r²SCAN run on Cu2Ni in Immm, (010) face, 14.1 Å film finished: WF = 4.78 eV
LDA run on ZrTiSi4 in Amm2, (010) surface, 5.4 Å film finished: WF = 4.60 eV